DFT results

According to r2SCAN+U, the CaV4O10 (001) surface (P-1, No. 2) has a H2O adsorption energy at a metal or metalloid cation site of -0.55 eV, a NH3 adsorption energy at a metal or metalloid cation site of -0.55 eV and a relative energy of adsorption ΔEad(H2O) − ΔEad(NH3) at a surface metal or metalloid ion of 0.00 eV.
According to r2SCAN meta-GGA, the (001) surface of Ba2V2O7 (barium pyrovanadate) (P-1, No. 2) has a H2O adsorption energy at a metal or metalloid cation site of -0.77 eV, a NH3 adsorption energy at a metal or metalloid cation site of -0.64 eV and a relative energy of adsorption ΔEad(H2O) − ΔEad(NH3) at a surface metal or metalloid ion of -0.13 eV.
According to r2SCAN+U, the (111) surface of V2O3 (Ibca) (on: cation) (remark: with the H2O split) has a H2O adsorption energy at a metal or metalloid cation site of -1.34 eV and a relative energy of adsorption ΔEad(H2O) − ΔEad(NH3) at a surface metal or metalloid ion of -0.23 eV.
At the r2SCAN meta-GGA level, the ordered Mg0.8Zn0.2O (31-2) surface (C2/m, No. 12) shows a H2O adsorption energy at a metal or metalloid cation site of -0.62 eV, a NH3 adsorption energy at a metal or metalloid cation site of -0.58 eV and a relative energy of adsorption ΔEad(H2O) − ΔEad(NH3) at a surface metal or metalloid ion of -0.04 eV.
At the r2SCAN+U level, the Y3VO6 (111) surface (Ia-3, No. 206) (on: cation) (remark: with the H2O split) shows a H2O adsorption energy at a metal or metalloid cation site of -2.54 eV.
At the r2SCAN+U level, the (010) surface of PrVO3 (P21/c) (on: cation) (remark: with the H2O split) shows a H2O adsorption energy at a metal or metalloid cation site of -1.94 eV.
At the r2SCAN+U level, the (130) surface of Ni3(AsO4)2 (Cmce) (remark: with the H2O split) shows a H2O adsorption energy at a metal or metalloid cation site of -2.39 eV.
At the r2SCAN meta-GGA level, the Ba4IrO6 (11-20) surface (R-3c, No. 167) (remark: with the H2O split) shows a H2O adsorption energy at a metal or metalloid cation site of -1.72 eV and a relative energy of adsorption ΔEad(CO) − ΔEad(H2O) at a surface metal or metalloid ion of 1.32 eV.
At the r2SCAN meta-GGA level, the NaAlTi3O8 (010) surface (Cm, No. 8) shows a H2O adsorption energy at a metal or metalloid cation site of -1.08 eV and a CO adsorption energy at a metal or metalloid cation site of -0.28 eV.
At the r2SCAN+U level, the Sr2GdMoO6 (010) surface (P2_1/c, No. 14) (remark: with the H2O split) shows a H2O adsorption energy at a metal or metalloid cation site of -2.39 eV.
At the r2SCAN meta-GGA level, the 2H-YCuO2 (10-10) surface (P6_3/mmc, No. 194) (remark: with the H2O split) shows a H2O adsorption energy at a metal or metalloid cation site of -0.86 eV and a relative energy of adsorption ΔEad(H2O) − ΔEad(NH3) at a surface metal or metalloid ion of -0.04 eV.
At the r2SCAN meta-GGA level, the NaNd(SO4)2 (010) surface (P-1, No. 2) (on: cation) shows a H2O adsorption energy at a metal or metalloid cation site of -1.05 eV, a NH3 adsorption energy at a metal or metalloid cation site of -1.10 eV and a relative energy of adsorption ΔEad(H2O) − ΔEad(NH3) at a surface metal or metalloid ion of 0.05 eV.
According to r2SCAN meta-GGA, the scheelite-type lead tungstate (001) surface (I4_1/a, No. 88) (on: cation) has a H2O adsorption energy at a metal or metalloid cation site of -0.61 eV.
According to r2SCAN meta-GGA, the (001) surface of BaRuO4 (P21/c) has a H2O adsorption energy at a metal or metalloid cation site of -0.69 eV, a CO adsorption energy at a metal or metalloid cation site of -0.20 eV and a relative energy of adsorption ΔEad(CO) − ΔEad(H2O) at a surface metal or metalloid ion of 0.49 eV.
According to r2SCAN meta-GGA, the triclinic tungsten trioxide (001) surface (P-1, No. 2) has a H2O adsorption energy at a metal or metalloid cation site of -0.99 eV, a CO adsorption energy at a metal or metalloid cation site of -0.42 eV and a relative energy of adsorption ΔEad(CO) − ΔEad(H2O) at a surface metal or metalloid ion of 0.57 eV.
At the r2SCAN+U level, the (010) surface of CaV4O8 (Cm) shows a H2O adsorption energy at a metal or metalloid cation site of -1.39 eV, a NH3 adsorption energy at a metal or metalloid cation site of -1.46 eV and a relative energy of adsorption ΔEad(H2O) − ΔEad(NH3) at a surface metal or metalloid ion of 0.07 eV.
At the r2SCAN meta-GGA level, the (11-20) surface of Ba3NiO4 (R-3c) (on: cation) (remark: with the H2O split) shows a H2O adsorption energy at a metal or metalloid cation site of -1.90 eV.
At the r2SCAN+U level, the Lu2Mo4O15 (1-10) surface (P-1, No. 2) (on: cation) shows a H2O adsorption energy at a metal or metalloid cation site of -1.10 eV, a NH3 adsorption energy at a metal or metalloid cation site of -1.25 eV and a relative energy of adsorption ΔEad(H2O) − ΔEad(NH3) at a surface metal or metalloid ion of 0.15 eV.
At the r2SCAN+U level, the Ba3Ti3O8 (100) surface (P-1, No. 2) (remark: with the H2O split) shows a H2O adsorption energy at a metal or metalloid cation site of -2.31 eV and a relative energy of adsorption ΔEad(CO) − ΔEad(H2O) at a surface metal or metalloid ion of 0.51 eV.
At the r2SCAN meta-GGA level, the (10-10) surface of LuGaO3 (P63cm) (on: cation) shows a H2O adsorption energy at a metal or metalloid cation site of -1.31 eV, a NH3 adsorption energy at a metal or metalloid cation site of -1.15 eV and a relative energy of adsorption ΔEad(H2O) − ΔEad(NH3) at a surface metal or metalloid ion of -0.16 eV.
According to r2SCAN+U, the (001) surface of Zn3CoFe8O16 (P-4m2) has a H2O adsorption energy at a metal or metalloid cation site of -1.35 eV, a NH3 adsorption energy at a metal or metalloid cation site of -1.40 eV and a relative energy of adsorption ΔEad(H2O) − ΔEad(NH3) at a surface metal or metalloid ion of 0.05 eV.
At the r2SCAN+U level, the Lu2V2O7 (01-1) surface (P-1, No. 2) (on: cation) (remark: with the H2O split) shows a H2O adsorption energy at a metal or metalloid cation site of -1.43 eV and a relative energy of adsorption ΔEad(CO) − ΔEad(H2O) at a surface metal or metalloid ion of 0.26 eV.
At the r2SCAN meta-GGA level, the CaAs2O6 (10-11) surface (P-31m, No. 162) shows a H2O adsorption energy at a metal or metalloid cation site of -1.12 eV, a NH3 adsorption energy at a metal or metalloid cation site of -1.08 eV and a relative energy of adsorption ΔEad(H2O) − ΔEad(NH3) at a surface metal or metalloid ion of -0.03 eV.
At the r2SCAN+U level, the NbMo2O6 (110) surface (P4_2nm, No. 102) (remark: with the H2O split) shows a H2O adsorption energy at a metal or metalloid cation site of -1.54 eV and a relative energy of adsorption ΔEad(H2O) − ΔEad(NH3) at a surface metal or metalloid ion of 0.06 eV.
At the r2SCAN meta-GGA level, the Gd2Te4O11 (001) surface (C2/c, No. 15) (remark: with the H2O split) shows a H2O adsorption energy at a metal or metalloid cation site of -0.62 eV.
According to r2SCAN meta-GGA, the Mg2Nb2O7 (10-1) surface (P2_1/c, No. 14) (remark: with the H2O split) has a H2O adsorption energy at a metal or metalloid cation site of -1.36 eV and a relative energy of adsorption ΔEad(H2O) − ΔEad(NH3) at a surface metal or metalloid ion of -0.04 eV.
According to r2SCAN+U, the Na4Ni5O10 (2-21) surface (P-1, No. 2) has a H2O adsorption energy at a metal or metalloid cation site of -0.78 eV, a NH3 adsorption energy at a metal or metalloid cation site of -0.50 eV and a relative energy of adsorption ΔEad(H2O) − ΔEad(NH3) at a surface metal or metalloid ion of -0.28 eV.
At the r2SCAN meta-GGA level, the (01-12) surface of delafossite CuScO2 (R-3m) shows a H2O adsorption energy at a metal or metalloid cation site of -0.82 eV, a NH3 adsorption energy at a metal or metalloid cation site of -0.91 eV and a relative energy of adsorption ΔEad(H2O) − ΔEad(NH3) at a surface metal or metalloid ion of 0.09 eV.
According to r2SCAN+U, the (010) surface of YWO4 (Cmmm) has a H2O adsorption energy at a metal or metalloid cation site of -1.13 eV, a NH3 adsorption energy at a metal or metalloid cation site of -1.10 eV and a relative energy of adsorption ΔEad(H2O) − ΔEad(NH3) at a surface metal or metalloid ion of -0.03 eV.
According to r2SCAN+U, the In3VO6 (111) surface (Ia-3, No. 206) (on: cation) (remark: with the H2O split) has a H2O adsorption energy at a metal or metalloid cation site of -1.93 eV and a relative energy of adsorption ΔEad(CO) − ΔEad(H2O) at a surface metal or metalloid ion of 1.40 eV.
According to r2SCAN meta-GGA, the Ba2YCoO5 (10-2) surface (P2_1/c, No. 14) (remark: with the H2O split) has a H2O adsorption energy at a metal or metalloid cation site of -1.58 eV.
At the r2SCAN+U level, the (100) surface of Fe2Ge3O8 (P43212) (on: cation) (remark: with the H2O split) shows a H2O adsorption energy at a metal or metalloid cation site of -1.42 eV and a relative energy of adsorption ΔEad(H2O) − ΔEad(NH3) at a surface metal or metalloid ion of -0.02 eV.